Simulation summary

Crystal	System	Theory	Shortest Ge-N distance (center to ligand) [Å]	Longest Ge-N distance (center to ligand) [Å]	Ge-O distance [Å]	N-Ge-N angle [degrees]	Smallest N-Ge-O angle [degrees]	Largest N-Ge-O angle [degrees]
gaseous Ge(NH2)(dmamp)⁺	doublet, cation of: amido(1-dimethylamino-2-methyl-2-propoxo)germanium	ωB97X-D3(BJ)	1.813	2.057	1.760	109	90	107